Calculated properties

We ran HSE on a (10$\bar{1}$0) slab of rhombohedral V$_{3}$Mo$_{3}$Si$_{2}$ in R32 (film thickness 7.8 Å) and found that its DOS within ~0.2 eV of E$_{F}$ is 0.547 states/eV per atom.

We ran HSE on a (001) slab of orthorhombic Fe$_{2}$GeO$_{5}$ in Cmcm (film thickness 4.7 Å) and found that its maximum site-projected spin moment is 3.635 μ_B.

We ran GGA-PBEsol on substitutional indium on the aluminum site in tetragonal Fe$_{4}$AlSi$_{3}$ in P4/mmm (1 in every 4 substituted) and found that its substitution energy is 2.96 eV.

We ran GGA-PBEsol on substitutional tungsten on the palladium site in delta-Pd$_{2}$Al$_{3}$ (1 in every 18 substituted) and found that its DOS within ~0.4 eV of E$_{F}$ is 0.325 states/eV per atom.